Computed values

Q: What does PBEsol give for Ni₂NbSi₂ [I4/mmm, tetragonal]?
A: The bulk modulus is 209 GPa.

Task: estimate the PET-OMAD-S (machine-learned potential) result for Ba3Zn2Sn2Pb2 [Cm].
Answer: volume 32.6 Å³/atom

Task: estimate the HSE06 result for bismuth on the tellurium site (site 1 of 5) in Cd₆STe₅ [P3m1, trigonal] (substituted fraction x = 1/15) (remark: doubtful: the k-mesh, or the interpolation on it, may be too coarse).
Answer: net spin moment of the cell 0.000 μB and largest spin moment on one atom 0.000 μB

Q: What does PBEsol give for germanium on the gallium site in sodium hexafluorogallate [R-3, rhombohedral] (substituted fraction x = 1/4)?
A: The substitution energy is 2.69 eV.

Task: estimate the r2SCAN result for the Sn₂Ni₃Zr₂ (11-20) surface [R3m, rhombohedral] (d_slab = 4.3 Å).
Answer: density of states within about 0.2 eV of the Fermi level 1.107 states/eV per atom

Task: estimate the r2SCAN+rVV10 result for the neutral sodium vacancy in HgNaCsS₂ [C2/m, monoclinic] (calculated in a cell of 30 atoms).
Answer: net spin moment of the cell 1 μB and largest spin moment on one atom 0.142 μB

Task: estimate the r2SCAN result for the (10-11) surface of Ti2V2W3 [R-3m] (11.2 Å film).
Answer: work function 3.65 eV

Q: What does PBEsol give for the neutral hydrogen interstitial in PtV₁₅ [Pm-3m, cubic] (calculated in a cell of 32 atoms)?
A: The density of states within about 0.4 eV of the Fermi level is 1.234 states/eV per atom.